Within HSE06 hybrid DFT, cesium fluorosulfate (P21/c) is found to have a calculated Eg of 7.60 eV.

Within r2SCAN meta-GGA, Ti5Re4Al (R-3m) is found to have a calculated Eg of 0.00 eV.